{"compound": "RaSr2F6", "space_group": "I4/mmm", "system": "(100) surface, 4.2 Å film", "method": "r²SCAN", "calculated minimum direct band gap [eV]": 6.452}